Calculated properties

Task: estimate the r2SCAN+rVV10 result for the reaction O-H* + AlCl3 → O-AlCl2* + HCl (first ligand exchange) on Ge(100)-(2×1) with 0.5 ML OH and 0.5 ML H, one of each per dimer, every OH on the same side of the dimer row (1.28 nm² simulation cell).
Answer: zero-point vibrational energy (ZPVE) correction to the barrier height, measured from the adsorbed state -0.12 eV, ZPE correction to the apparent activation barrier, measured from the separated reactants -0.06 eV, change in the pre-reaction adsorption energy on including ZPE 0.06 eV and zero-point vibrational energy (ZPVE) correction to the reaction energy between separated reactants and separated products -0.07 eV

Task: estimate the harmonic transition-state theory on rev-vdW-DF2 result for the fragmentation of adsorbed CH3CH into CH3 and CH adspecies on Si-terminated Mo5Si3(110) (remark: this method missed its lab check on barriers).
Answer: log₁₀ of the forward rate constant kf (s⁻¹) at 200 °C -3.6, log₁₀ of the forward rate constant kf (s⁻¹) at 300 °C -0.7, log₁₀ of the forward rate constant kf (s⁻¹) at 400 °C 1.4 and log₁₀(k_−1/s⁻¹), reverse step, per site with θ = 1 for each reacting adsorbate, T = 300 °C -2.5